r²SCAN + SOC gives PdB2O4 (space group I-42d) (remark: The undoped crystal's own electrons and holes change the coefficient by 10 μV/K or more up to 10¹⁹ per cm³ at 900 K, and the second set's often at heavier doping and lower temperature too. Those values hang on the gap, and on giving electrons and holes the same relaxation time. r2SCAN usually makes a gap too narrow. HSE06 gives these bands a gap of 2.92 eV) a σ/τ (undoped, 600 K) of 7.9e-05 ×10¹⁸ per Ω m s and a σ/τ (undoped, 900 K) of 0.0060 ×10¹⁸ per Ω m s.

r²SCAN + SOC predicts that Ba4In6O13 (space group Iba2) (remark: The undoped crystal's own electrons and holes change the coefficient by 10 μV/K or more up to 10¹⁸ per cm³ at 900 K, and the second set's often at heavier doping and lower temperature too. Those values hang on the gap, and on giving electrons and holes the same relaxation time. r2SCAN usually makes a gap too narrow. HSE06 gives these bands a gap of 1.65 eV) has a σ/τ (undoped, 600 K) of 0.00083 ×10¹⁸ per Ω m s and a σ/τ (undoped, 900 K) of 0.023 ×10¹⁸ per Ω m s.

r²SCAN + SOC predicts that ZrAl8C7 (space group R-3m) (remark: The undoped crystal's own electrons and holes change the coefficient by 10 μV/K or more up to 10²⁰ per cm³ at 300 K, up to 10²¹ at 600 K and up to 10²¹ at 900 K, and the second set's often at heavier doping and lower temperature too. Those values, of which some even have their sign reversed, hang on the overlap, and on giving electrons and holes the same relaxation time. r2SCAN can close a real gap. HSE06 gives these bands a gap of 0.30 eV) has a ratio of a-axis electrical conductivity to relaxation time at 300 K without doping of 10 ×10¹⁸ per Ω m s, a ratio of a-axis electrical conductivity to relaxation time at 600 K without doping of 20 ×10¹⁸ per Ω m s and a ratio of a-axis electrical conductivity to relaxation time at 900 K without doping of 30 ×10¹⁸ per Ω m s.

r²SCAN + SOC gives Ta2NiSe7 (space group C2/m) (remark: The undoped crystal's own electrons and holes change the coefficient by 10 μV/K or more up to 10²⁰ per cm³ at 300 K, up to 10²¹ at 600 K and up to 10²¹ at 900 K, and the second set's often at heavier doping and lower temperature too. Those values, of which some even have their sign reversed, hang on the overlap, and on giving electrons and holes the same relaxation time. r2SCAN can close a real gap. HSE06 gives these bands no gap) an intrinsic electrical conductivity in the most conductive direction divided by the relaxation time at 300 K of 38 ×10¹⁸ per Ω m s, an intrinsic electrical conductivity in the most conductive direction divided by the relaxation time at 600 K of 42 ×10¹⁸ per Ω m s, an intrinsic electrical conductivity in the most conductive direction divided by the relaxation time at 900 K of 48 ×10¹⁸ per Ω m s, an intrinsic conductivity per relaxation time σ/τ at 300 K along the second most conductive axis of 12 ×10¹⁸ per Ω m s, an intrinsic conductivity per relaxation time σ/τ at 600 K along the second most conductive axis of 11 ×10¹⁸ per Ω m s and an intrinsic conductivity per relaxation time σ/τ at 900 K along the second most conductive axis of 11 ×10¹⁸ per Ω m s.

HSE06 + SOC gives AgCu2PSe4 (space group I-42m) a σ/τ (undoped, 600 K) of 2.2e-05 ×10¹⁸ per Ω m s and a σ/τ (undoped, 900 K) of 0.0025 ×10¹⁸ per Ω m s.

HSE06 + SOC predicts that Rh3InPbS2 (space group R-3m) has a σ/τ (undoped, 300 K) of 66 ×10¹⁸ per Ω m s, a σ/τ (undoped, 600 K) of 68 ×10¹⁸ per Ω m s and a σ/τ (undoped, 900 K) of 72 ×10¹⁸ per Ω m s.

r²SCAN + SOC gives chalcopyrite CuBSe2 (space group I-42d) a ratio of a-axis electrical conductivity to relaxation time at 900 K without doping of 0.00016 ×10¹⁸ per Ω m s and an undoped conductivity σ along lattice vector c divided by scattering time τ at 900 K of 0.00013 ×10¹⁸ per Ω m s.

HSE06 + SOC predicts that RuAsP (space group Pmn21) has a ratio of a-axis electrical conductivity to relaxation time at 600 K without doping of 0.00062 ×10¹⁸ per Ω m s, a ratio of a-axis electrical conductivity to relaxation time at 900 K without doping of 0.030 ×10¹⁸ per Ω m s, a relaxation-time-normalized electrical conductivity of the undoped crystal parallel to the b axis at 600 K of 0.00061 ×10¹⁸ per Ω m s, a relaxation-time-normalized electrical conductivity of the undoped crystal parallel to the b axis at 900 K of 0.029 ×10¹⁸ per Ω m s, an undoped conductivity σ along lattice vector c divided by scattering time τ at 600 K of 0.00052 ×10¹⁸ per Ω m s and an undoped conductivity σ along lattice vector c divided by scattering time τ at 900 K of 0.025 ×10¹⁸ per Ω m s.